| Formula | System | Theory | Remark | Result |
|---|---|---|---|---|
| amorphous InGaZnO4 generated with a cooling rate of 270 K/ps | O atom (bonded to 2 In and 2 Zn; 3.75 Å from the defect) at interstitial H (charge +1; as a hydroxyl; nearest metals In at 2.6 Å, In at 2.7 Å, In at 2.8 Å, Ga at 2.8 Å and Zn at 2.9 Å) | LAK on r2SCAN geometries | such values missed their lab check; a learned potential made the glass; includes a lasting rearrangement of the glass | quadrupole coupling C_Q of ¹⁷O 3.80 MHz |
| dissociation of adsorbed CH2OH into adsorbed CHOH and H on O-precovered Ru(0001) (3.9 O atoms per nm²) | in-plane cell area 1.02 nm² | harmonic transition-state theory on rev-vdW-DF2 | this method missed its lab check on clean surfaces' barriers | log10 of the forward rate constant in s⁻¹ (200 °C) 9.6; log10 of the forward rate constant in s⁻¹ (300 °C) 10.2; log10 of the forward rate constant in s⁻¹ (400 °C) 10.6; log10 of the backward rate constant in s⁻¹ (300 °C, per site at unit coverages) 7.6 |